Simulation summary

* Ca₂Au₂O₅ in P4₂/m, No. 84: DFT-PBE D_calc 7.11 g/cc, E_hull (compound itself excluded from the hull) 67 meV/atom, E_coh per atom 4.27 eV atom⁻¹